DFT results

- monoclinic Lu<sub>15</sub>ScO<sub>24</sub> (C2): DFT (r2SCAN) electron density-of-states effective mass 0.46 m_e, N<sub>c</sub> at room temperature 7.7e+18 per cm³, gap to the next-higher conduction band 0.63 eV, hole effective mass 3.8 m_e, hole DOS effective mass 5.0 m_e, effective density of states for holes at room temperature 2.8e+20 per cm³